With DFT-PBEsol, we obtain for ordered Sr$_{0.5}$Ca$_{0.5}$S in #123 a calculated band gap of 2.22 eV.

With DFT-r2SCAN, we obtain for MoTi$_2$N$_3$ in #139 (on the lattice of ZrTi2N3) a calculated band gap of 0.00 eV.

In the lab, unstrained Zn (P63/mmc) shows a band gap of 0 eV (a metal, no gap). Calculations on hcp zinc (+2.4% biaxial strain in the (0001) plane) with PBEsol+D3(BJ) yield a calculated band gap of 0.00 eV.

Calculations on B2PSb in P-4m2 with DFT (LDA) yield a calculated band gap of 0.56 eV.

With DFT-PBEsol, we obtain for AgAl$_3$ in #139 a calculated band gap of 0.00 eV.

Experimentally, Cs2SnCl6 (vacancy-ordered double perovskite, Fm-3m) at ambient pressure has a band gap of 3.9 eV. With HSE06@PBE, we obtain for vacancy-ordered double perovskite cesium hexachlorostannate (at 1.5 GPa) a calculated band gap of 3.81 eV.

In the lab, BN (cubic, F-43m) at ambient pressure shows a band gap of 6.4 eV. Calculations on c-boron nitride (at 5 GPa) with GW (G0W0 from PBE) yield a calculated band gap of 6.07 eV.

Calculations on ordered Cd$_{0.5}$Hg$_{0.5}$Se in #115 with MS2 (remark: doubtful: the gap is so narrow that the bands may be crossed or inverted) yield a calculated band gap of 0.03 eV.